Computed values

Crystal & Symmetry & Case & Method & Computed VBM–CBM gap [eV] \\
\hline
MnNaAsO4 & I-4 & 120° spin spiral & HSE06 & 3.49 \\
CuLi2AsS4 & Pc & - & HSE06 & 2.45 \\
Si4CSn3 & Pmm2 & -1% biaxial strain in the (001) plane & HSE06 & 0.00 \\
lead zirconium selenide (PbZrSe3) & Amm2 & - & HSE06 & 0.59 \\